{"compound": "amorphous SiO₂ with 4.1 F atoms/nm²", "system": "N atom (bonded to 2 C, and to Si of the surface) of intact adsorbed pyridine, coverage 0.69 per nm²", "method": "HSE06 ΔSCF on r2SCAN+rVV10 geometries", "remark": "its lab check passed, but had no case like this; one small patch, and a learned potential made the glass; the surface is metastable, as it has a lower form", "EB(N 1s) (adsorbate-free surface E_vac = 0, calibrated to one experimental line) [eV]": 406.27}
{"compound": "pristine NiSi(010) in the Pnma setting with b as the smallest lattice parameter", "system": "N atom (in H7NSi3; bonded to 3 Si, and to Si of the surface) of reacted trisilylamine (split into H7NSi3 (on Ni and Si), H (on Si) and H (on Ni)), coverage 0.89 per nm²", "method": "PBEsol ΔSCF on r2SCAN+rVV10 geometries", "remark": "its lab check passed, but had no case like this; the thin slab distorts; the surface is metastable, as it has a lower form; other products may be lower", "N 1s binding energy (referenced to the Fermi level, calibrated to one measured line) [eV]": 398.52}
{"compound": "Mo(110) surface with a 1/2 ML (2×1) oxygen overlayer in threefold sites", "system": "N atom (in C2H6N; bonded to 2 C, and to 2 Mo of the surface) of the adsorbed product of the step SiMe3(NMe2) → SiMe3* + NMe2*, coverage 0.89 per nm²", "method": "RPBE ΔSCF on r2SCAN+rVV10 geometries", "remark": "its lab check passed, but had no case like this; the product may have lower forms", "N 1s binding energy (referenced to the Fermi level, calibrated to one measured line) [eV]": 398.28}
{"compound": "NH₂/H-terminated AlN(101̄0) (one NH₂ on each top-layer Al, one H on each top-layer N)", "system": "surface N atom (bonded to 3 Al, and to Al of the adsorbate; 1.6 Å below the adsorbate-free surface's top heavy atom) beside the adsorbed product of the step N-H* + N-AlEt2* → (N)2AlEt* + C2H6 (earlier: AlEt3 monomer binds at N-H and loses Et as C2H6), coverage 1.08 per nm²", "method": "PBEsol ΔSCF on r2SCAN+rVV10 geometries", "remark": "its lab check passed, but had no case like this; the product may have lower forms", "EB(N 1s) (adsorbate-free surface E_vac = 0, calibrated to one experimental line) [eV]": 401.06, "N 1s CLS relative to the substrate component [eV]": 0.11}